Formula & Case & Theory & Remark & Result \\
\hline
free-standing (111) slab of polar orthorhombic (Pca21) ZrO₂ with 2 cation layers & polar axis [001], (1×2) surface cell of 92 Å², 1 O²⁻ per cell transferred from the P− to the P+ surface, signs refer to the as-cut polarization & one-shot HSE06 on r2SCAN+rVV10 orbitals and geometries & not checked against measurements; the film left that phase as it relaxed, and what it became depends on the search; the k-mesh can miss a band edge & IE (positive polar face) 7.87 eV; ionisation potential at the negatively polarised face 7.84 eV; EA of the positively polarized surface 2.38 eV; P− surface electron affinity 2.34 eV; calculated Eg (counting any surface states) 5.5 eV \\
the gas-phase dissociative electron attachment e⁻ + Ru(acac) → Ru + acac⁻ & acac: acetylacetonato & ωB97M-V//ωB97X-D3(BJ) & not checked against measurements; a ground state's spin is unsure; an atom's spin-orbit lowering may be too small & thermochemical threshold at 0 K 0.75 eV \\